{"formula": "cubic Sc2RuSn", "sg": "Fm-3m", "xc": "r2SCAN", "maximum local magnetic moment [μB]": 0.65, "net magnetization [T]": 0.00, "absolute spin polarisation at the Fermi level [%]": 0.00, "lowest energy among non-FM spin configurations, referenced to FM [meV per magnetic atom]": -9.1}
{"formula": "rhombohedral Ni10Ge2SbO16", "sg": "R-3m", "xc": "r2SCAN", "maximum local magnetic moment [μB]": 1.59, "net magnetization [T]": 0.30, "absolute spin polarisation at the Fermi level [%]": 28, "lowest energy among non-FM spin configurations, referenced to FM [meV per magnetic atom]": -51}
{"formula": "orthorhombic Sr3Ti3O8", "sg": "Pmma", "xc": "r2SCAN", "remark": "the magnetic order is undecided", "maximum local magnetic moment [μB]": 0.13, "net magnetization [T]": 0.03, "absolute spin polarisation at the Fermi level [%]": 40, "lowest energy among non-FM spin configurations, referenced to FM [meV per magnetic atom]": 2}
{"formula": "cubic HfTiCoCu", "sg": "F-43m", "xc": "r2SCAN", "maximum local magnetic moment [μB]": 1.55, "net magnetization [T]": 0.02, "absolute spin polarisation at the Fermi level [%]": 26}